Simulation summary

cubic CdS(110) grown on BeTe(110) by r2SCAN+rVV10 (remark: this method missed its lab check) -> ΔEc (CdS relative to BeTe) -1.83 eV
CuInSe2(110) grown on AlAs(110) by r2SCAN+rVV10 with HSE06 band edges (remark: this method missed its lab check) -> ΔEc (CuInSe2 relative to AlAs) -1.03 eV
cubic CdS(110) grown on InP(110) by r2SCAN+rVV10 (remark: this method missed its lab check) -> ΔEc (CdS relative to InP) -0.29 eV; vs measured: the interface of CdS with InP: conduction band offset 0.56 eV (InP's edge is the higher)
F-43m CdS(110) on F-43m AlAs(110) by DFT-HSE06 (remark: this method missed its lab check) -> ΔEc (CdS relative to AlAs) -0.96 eV